DFT results

## TaTiGe [P-62m], in the unit cell of ZrTiGe
BLYP results
remark: doubtful: the average over energy may be far from the value at the Fermi level itself, and can even change the other way
density of electronic states g(E) within roughly 0.2 eV on either side of the Fermi level: 0.881 states/eV per atom

## Hf$_{3}$TiIr$_{4}$ [Imm2], (100) plane strained biaxially by -1.5%
PBEsol results
density of electronic states g(E) within roughly 0.2 eV on either side of the Fermi level: 0.725 states/eV per atom
strain energy: 9.788 meV per atom
mean in-plane stress σ$_{∥}$ (positive = tensile): -6.166 GPa

## A15 Ti$_{3}$Ir
WC results
density of electronic states g(E) within roughly 0.2 eV on either side of the Fermi level: 1.363 states/eV per atom

## TaZnGaSi [I-4m2]
PBEsol results
density of electronic states g(E) within roughly 0.2 eV on either side of the Fermi level: 0.383 states/eV per atom
mean magnitude of the group velocity on the Fermi surface: 4.606 10⁵ m/s
G$_{H}$: 86.02 GPa
aggregate Young's modulus Y (VRH): 216.8 GPa
elastic stiffness coefficient c$_{11}$: 255.8 GPa
elastic stiffness coefficient c$_{12}$: 152.5 GPa

## Pt2AgGa [P4/mmm]
mBEEF results
density of electronic states g(E) within roughly 0.2 eV on either side of the Fermi level: 0.226 states/eV per atom
mean magnitude of the group velocity on the Fermi surface: 10.77 10⁵ m/s

## Co$_{5}$Pd [P-3m1], under 15 GPa pressure
WC results
density of electronic states g(E) within roughly 0.2 eV on either side of the Fermi level: 1.069 states/eV per atom
spin polarization P close to the Fermi level: -69.24 %
max. atomic spin moment m$_{s}$: 1.717 μB

## Ta$_{2}$CN [P3m1]
PBEsol results
density of electronic states g(E) within roughly 0.2 eV on either side of the Fermi level: 0.587 states/eV per atom
mean magnitude of the group velocity on the Fermi surface: 3.474 10⁵ m/s

## YPb$_{2}$ [Cmcm], (100) plane strained biaxially by +1.5%
WC results
remark: doubtful
density of electronic states g(E) within roughly 0.2 eV on either side of the Fermi level: 0.480 states/eV per atom

## MgZrAg [P4/nmm]
PBEsol results
density of electronic states g(E) within roughly 0.2 eV on either side of the Fermi level: 0.398 states/eV per atom
unscreened plasma energy averaged over polarisation directions: 4.773 eV
unscreened plasma energy in the basal plane: 4.987 eV
c-axis Drude plasma frequency: 4.312 eV
directionally averaged resistivity–mean free path product: 15.75 10⁻¹⁶ Ω m²
resistivity–mean free path product in the basal plane: 15.05 10⁻¹⁶ Ω m²

## HfAu$_{4}$Al [Cmmm]
PBEsol results
density of electronic states g(E) within roughly 0.2 eV on either side of the Fermi level: 0.151 states/eV per atom
G$_{H}$: 49.40 GPa
aggregate Young's modulus Y (VRH): 135.0 GPa
unscreened plasma energy averaged over polarisation directions: 4.188 eV
directionally averaged resistivity–mean free path product: 27.49 10⁻¹⁶ Ω m²
polycrystalline Poisson's ratio ν (Hill average): 0.367

## BaGeN$_{2}$ [P4/nmm]
HISS results
density of electronic states g(E) within roughly 0.2 eV on either side of the Fermi level: 0.071 states/eV per atom

## Hf$_{2}$TaNbC$_{4}$ [I4/mmm]
rev-vdW-DF2 results
density of electronic states g(E) within roughly 0.2 eV on either side of the Fermi level: 0.291 states/eV per atom

## A15 Ti$_{3}$Hg [Pm-3n]
PBEsol results
density of electronic states g(E) within roughly 0.2 eV on either side of the Fermi level: 0.889 states/eV per atom

## TiSiSb [P4/nmm]
SCAN results
density of electronic states g(E) within roughly 0.2 eV on either side of the Fermi level: 0.434 states/eV per atom

## TiRu$_{2}$Al$_{3}$ [P4/mmm], in the unit cell of TiCo$_{2}$Al$_{3}$
r2SCAN results
density of electronic states g(E) within roughly 0.2 eV on either side of the Fermi level: 0.688 states/eV per atom
unscreened plasma energy averaged over polarisation directions: 5.495 eV
unscreened plasma energy in the basal plane: 5.892 eV
c-axis Drude plasma frequency: 4.600 eV
directionally averaged resistivity–mean free path product: 8.442 10⁻¹⁶ Ω m²
resistivity–mean free path product in the basal plane: 7.278 10⁻¹⁶ Ω m²

## YAu$_{3}$Ge [P4mm]
WC results
density of electronic states g(E) within roughly 0.2 eV on either side of the Fermi level: 0.445 states/eV per atom